K3BP2 in C2/c, monoclinic
functional: HSE06
calculated band gap: 2.4 eV

K3CrS3 in C2/m, monoclinic
functional: HSE06
calculated band gap: 1.2 eV

CoMnFeO4 in P4122, tetragonal
functional: HSE06
calculated band gap: 1.7 eV

TlSrO2Br in P21/m, monoclinic
functional: r²SCAN+rVV10
calculated band gap: 2.3 eV